Calculated properties

Within DFT-LDA, a v(Hf)^{0} center in baddeleyite-type hafnium oxide (24-atom supercell, Hf-rich conditions) (remark: doubtful: it includes the strain energy of another functional's geometry) is found to have an E_f of 17.46 eV.

A neutral Ga vacancy in GaIn3N4 (P-43m) (32-atom cell, from the pure elements) was studied in GGA-PBEsol (remark: doubtful: it includes the strain energy of another functional's geometry), where its E_f equals 7.24 eV.

A Hf(W)^{0} center in C15 HfW2 (Fd-3m) (24-atom supercell, Hf-rich conditions) was studied in GGA-PBEsol, where its E_f equals 0.54 eV.

A neutral Te-on-Sn antisite in SnWS2TeSe (P3m1) (24-atom cell, from the pure elements) was studied in PET-OMAD-S (machine-learned potential) (remark: doubtful: it includes the strain energy of another functional's geometry), where its E_f equals 1.27 eV.

A v(Al)^{0} center in Al4P2AsSb (P-42m) (32-atom supercell, referenced to the pure elements) was studied in PBE+D3(BJ) (remark: doubtful: it includes the strain energy of another functional's geometry), where its E_f equals 3.58 eV.

A neutral S vacancy in Cd2SeS (P-4m2) (32-atom cell, from the pure elements) was studied in GGA-PBEsol, where its E_f equals 2.75 eV.

Within GGA-PBEsol, a v(Ca)^{0} center in CaAgAs (P31m) (27-atom supercell, referenced to the pure elements) (remark: doubtful: it includes the strain energy of another functional's geometry) is found to have an E_f of 3.84 eV.

Within SevenNet-0 (machine-learned potential), a v(O)^{0} center (site 5 of 5) in Ba3AlNbO7 (I4mm) (24-atom supercell, referenced to the pure elements) is found to have an E_f of 5.03 eV.